Simulation summary

HSE06 at r²SCAN's lattice predicts that the sulfur–hydrogen complex (S_O–H_i) in monoclinic hafnia (C1-symmetric defect at the 3-fold O site, q = +1) has a bond length H-O (at the defect) of 0.971 Å and a distance H···O (to the nearest acceptor that the defect's H faces) of 1.872 Å.